added hydrogen atom in amorphous W₄N, in one cell, at the most stable site, with nearby atoms W 1.87, W 1.87, W 1.94 Å away, without zero-point energy by RPBE on rescaled r2SCAN geometries (remark: not checked against measurements; a learned potential made the glass) => incorporation energy per atom at the most stable site (H₂ gas reference) -0.06 eV
added boron atom in amorphous Ti₃₅Al₁₅N₅₀, in one cell, at the most stable site, with nearby atoms N 1.44, Ti 2.06, Al 2.19, Ti 2.19, Ti 2.24, Ti 2.38 Å away, without zero-point energy by PBEsol on rescaled r2SCAN geometries (remark: not checked against measurements; a site's energy may be too low, if the glass itself settled; a cell of the glass isn't fully settled; a most stable site has a host atom moved to another place, and a lower one may have been missed; a learned potential made the glass) => E_sol per atom at the most stable site, α-rhombohedral B reference -0.58 eV